Calculated properties

We ran hybrid DFT (HSE06) on a substitutional Co impurity at the Zn site in ordered Mg0.25Zn0.75Se (P-43m, #215) (alloy with an ordered atomic arrangement) and found that its nearest-neighbour Co–Se distance, charge state 0 is 2.45 Å and its distance of the Co atom from the lattice site, charge 0 is 0.00 Å.